First-principles data

Sc3TaRu4 (102) (I4/mmm) by r²SCAN → surface energy 2.47 J/m2
TmNiSi2 (110) (Cmcm), without spin polarization by r²SCAN → surface energy 1.60 J/m2
zinc chromate (011) (Cmcm), without spin polarization by r2SCAN+rVV10 → surface energy 0.60 J/m2
In3Sb2Te (103) (Immm) by r2SCAN+rVV10 → surface energy 0.44 J/m2
Ca2Mn3O8 (C2/m), (22-1) surface by r2SCAN+U → surface energy 1.28 J/m2
Ti6C5 (C2/m), (131) surface by r²SCAN → surface energy 1.99 J/m2
Fe7Co (Im-3m), (100) surface by r²SCAN → surface energy 2.54 J/m2
MgZn2O3 (Cmc21), (100) surface by r²SCAN → surface energy 1.19 J/m2